Computed values

Calculations on an O atom (neighbours Ga at 1.84 Å (which has 4 O), Ga at 1.86 Å (4 O), Zn at 2.06 Å (4 O); 3.56 Å from the defect) at an O vacancy holding one H (charge -1; as H on metal; the missing O was bonded to 2 In, 1 Ga and 1 Zn; nearest metals Ga at 1.8 Å, Zn at 1.9 Å, In at 2.3 Å, In at 3.5 Å and In at 3.6 Å) in non-crystalline InGaZnO4 formed by cooling at 270 kelvin per picosecond with r2SCAN ΔSCF (remark: not checked against measurements; a learned potential made the glass; metals trap two of the electrons, and in HSE06 such forms are almost never as stable as charge +1; includes a lasting rearrangement of the glass; without the cell's charged background, about 0.2 eV higher per unit of positive charge) yield a core-level O 1s binding-energy shift (relative to its element's mean in the defect-free film) of -0.06 eV.